First-principles data

We ran HSE06 ΔSCF on r²SCAN+rVV10 geometries on a surface Ge atom (bonded to 3 Ge, and to Cl of the adsorbate; 0.5 Å below the adsorbate-free surface's top heavy atom) beside reacted BCl3 (split into BCl2 (on Ge) and Cl (on Ge)) on clean Ge(100)-p(2×2) surface with asymmetric dimers (adsorbate coverage of 0.78 per nm²) (remark: its lab check passed, but had no case like this; a 3p hole stands in for the 3d one; other products may be lower) and found that its core-level Ge 3d5/2 binding energy (from the vacuum level of the adsorbate-free surface, calibrated to one measured line) is 34.30 eV and its core-level Ge 3d5/2 binding-energy shift (relative to the substrate's own line) is 0.48 eV.
We ran PBEsol ΔSCF on r²SCAN+rVV10 geometries on a surface Ge atom (bonded to H, 2 Ge and Si; level with the surface's top heavy atom) of Si0.5Ge0.5(100)-(2×1):H with one H per dimer atom (remark: one random arrangement of the alloy; a 3p hole stands in for the 3d one) and found that its core-level Ge 3d5/2 binding energy (from the vacuum level, calibrated to one measured line) is 33.88 eV and its core-level Ge 3d5/2 binding-energy shift (relative to the substrate's own line) is 0.20 eV.